NaAgO2 (C2/m) by SCAN -> calculated band gap 0.99 eV
orthorhombic ordered SrAuAs0.75P0.25 (Imm2), biaxial ε_∥ = -1%, (001) plane by r2SCAN -> lowest optical phonon at the zone centre (negative if imaginary) 26.82 cm⁻¹
Ti5TaN6 (P-3m1) by PBEsol -> formation energy -1.79 eV per atom
hexagonal molybdenum triselenide (P6_322) by r2SCAN (remark: doubtful: the cell's symmetry or starting geometry may have kept it from a lower structure) -> mean distance to the nearest neighbour 2.479 Å, mean distance from the Se site to its first shell of neighbours 2.479 Å
tetragonal ordered YTiSn0.75Ge0.25 (I4mm) by PBEsol -> net magnetic moment 0.05 μB per atom
MgSc2SiO6 (R-3) by BEEF-vdW -> volume 10.2 Å³ per atom
monoclinic BiSbSeTe2 (C2/m) by rVV10 -> lowest optical phonon at the zone centre (negative if imaginary) 36.81 cm⁻¹
hexagonal LaNi3Cu2 (P6/mmm), (0001)-plane biaxial strain: +2.4%, cell clamped out of plane by HSE06 (remark: without LO-TO splitting) -> highest zone-center phonon frequency 266 cm⁻¹
rhombohedral magnesium telluride (R-3m), biaxial ε_∥ = +1%, (0001) plane by LDA -> lowest optical phonon at the zone centre (negative if imaginary) 63.54 cm⁻¹
cubic Ta6GaSb (Pm-3) by HSE06 (remark: doubtful: it includes the strain energy of another functional's geometry) -> formation energy -0.19 eV per atom
monoclinic Y3CuO6 (P2/m) by DD-r2SCANH -> calculated band gap 2.71 eV
rhombohedral YScIn2N4 (R-3m), pressurized to 10 GPa by HSE06 -> calculated band gap 3.14 eV
Rb4SeTe (R-3m), -2.4% biaxial strain in the (11-20) plane by PBEsol -> volume 44.7 Å³ per atom
PbCd5Se6 (C2/m) by HSE06 -> mean electron effective mass 0.22 electron masses
tetragonal ScZrTi2P2 (I4mm) by HSE12s -> calculated band gap 0.00 eV
rhombohedral ordered Cd0.25Zn0.75Se0.25Te0.75 (R3m), pressurized to 2 GPa by r2SCAN -> volume 27.6 Å³ per atom
alpha-cobalt metal (P6_3/mmc), under uniaxial strain of +2% in the [1-100] direction by HSEsol (remark: doubtful: the result may have an error that comes from the set-up or the analysis) -> lowest optical phonon at the zone centre (negative if imaginary) -224.6 cm⁻¹
AlSn3C3N (Pm) by PET-OMat-S (machine-learned potential) -> formation energy 0.36 eV per atom
YAl2 (P6/mmm), -2% biaxial strain in the (0001) plane by PBEsol -> volume 20.1 Å³ per atom
MgGa2Te2Se2 (C2) by PBEsol -> calculated band gap 1.46 eV
rhombohedral Pd3SeS5 (R3) by HSE06+D3(BJ) -> density of states within about 0.2 eV of the Fermi level 0.215 states/eV per atom
rhombohedral ordered In0.4Al0.6P (R-3m) by PBEsol -> density of states within about 0.2 eV of the Fermi level 0.423 states/eV per atom
Cd2SSe (I-42d) by HSE06 -> calculated smallest direct gap 1.753 eV
tetragonal InAsS4 (I-4) by TM -> mean electron effective mass 0.76 electron masses